DFT results

At the r2SCAN level, amorphous Si78B22 oxide (remark: a learned potential made the glass) shows a total dielectric constant (electronic + ionic) of 3.58.
According to r2SCAN+rVV10, a-Ge14Te36Se50 (at.%) (remark: a learned potential made the glass) has a gravimetric density of 4.809 g/cm^3, a tensile modulus of 15.6 GPa, a ⟨CN⟩ of 2.33, a mean nearest-neighbour bond distance of 2.516 angstrom and a formation energy relative to the pure elements of -0.0252 eV per atom.
At the r2SCAN with HSE06's shift level, amorphous Si25Ag20Ga5S50 (remark: a learned potential made the glass; this method failed a lab check: Tauc gap, between like materials) shows a calculated optical band gap Eg from the Tauc plot of 1.56 eV.
According to r2SCAN, amorphous Ge28As6Se46Te20 (remark: a learned potential made the glass) has a total dielectric constant (electronic + ionic) of 13.0.
According to HSE06, a-(Ta2O5)0.419(Al2O3)0.295(La2O3)0.19(SiO2)0.095 (remark: a learned potential made the glass) has a calculated band gap including tail states of 5.03 eV.
At the r2SCAN level, a-Si0.5Al0.36Ca0.14O1.02N0.44 (remark: a learned potential made the glass) shows a total dielectric constant (electronic + ionic) of 8.27.
According to r2SCAN, a-(ZnO)0.79(GeO2)0.21 (remark: a learned potential made the glass) has a total dielectric constant (electronic + ionic) of 11.7.
According to r2SCAN+rVV10, a-Sb39Se27S34 (at.%) (remark: a learned potential made the glass) has a gravimetric density of 4.633 g/cm^3, a tensile modulus of 22.3 GPa, a mean nearest-neighbour bond distance of 2.563 angstrom and a formation energy relative to the pure elements of -0.193 eV per atom.